Computed values

rev-vdW-DF2 gives the reaction RhCp(CO)2* + H* → Rh(CO)2* + CpH* on Rh(100) (remark: the saddle is only one stage's, and another may be higher; DFT didn't follow the whole path) a Rh-C distance in the transition state (breaking bond) of 2.18 Å, a C-H distance in the transition state (forming bond) of 1.62 Å, a magnitude of the transition state's imaginary frequency (rigid slab) of 860 cm-1, a net Bader charge on the adsorbate in the transition state of -0.57 e and a zero-point correction to the forward barrier of -0.01 eV.